Calculations on Cl6Cs2LiSc (space group Fm-3m, No. 225) with DD-RSH-CAM yield a calculated band gap of 7.6 eV. With DFT-HSE06, we obtain for CuHfSc (space group P4/nmm, No. 129) a calculated band gap of 0.0 eV. Calculations on delafossite InCuO2 (space group R-3m) with PBEsol+U yield a calculated band gap of 0.7 eV. Calculations on TiV (space group Cmmm, No. 65) (same cell size and shape as TiNb) with DFT-HSE06 yield a calculated band gap of 0.0 eV. Calculations on KHBr2 (space group C2/c) with DD-RSH-CAM yield a calculated band gap of 7.6 eV. With DFT-HSE06, we obtain for LiNaRb2S2 (space group P-4m2, No. 115) a calculated band gap of 3.7 eV. With DFT-HSE06, we obtain for Zn2SnSiN4 (space group I-4) (-2% biaxial strain in the (001) plane) a calculated band gap of 2.9 eV. Calculations on AlLaSSe (space group Pm, No. 6) with HISS yield a calculated band gap of 0.9 eV. With r2SCAN+SOC, we obtain for AgAuHf8Rh2 (space group I4/mmm, No. 139) (-3% biaxial strain parallel to (110), zero out-of-plane strain) a calculated band gap of 0.0 eV. Calculations on Ca2PdInN (space group P4/mmm) with PBEsol+DMFT yield a calculated band gap of 0.0 eV. With optB88-vdW, we obtain for B2FeMn2 (space group Cmmm, No. 65) a calculated band gap of 0.0 eV. With HSE03, we obtain for SrPbCd2O2S2 (space group P3m1) a calculated band gap of 2.6 eV.